Simulation summary

We ran GW (G₀W₀@PBE) on ordered Ga₀.₅Al₀.₅As (space group P3m1, no. 156) (-0.8% biaxial strain in the (0001) plane) and found that its computed bandgap is 1.60 eV.
We ran vdW-DF2 on 1T-HfSe₂ (space group P-3m1, no. 164) (+1% biaxial strain in the (0001) plane) and found that its hole conductivity effective mass (directional harmonic mean) is 0.634 m_0, its ΔE vs. the undeformed cell is 2.116 meV/atom and its average in-plane normal stress (+ tensile, − compressive) is 1.191 GPa.